Calculated properties

According to OFR2, HfLiNO in Pmmn, orthorhombic has a mean electron effective mass of 0.58 m_e.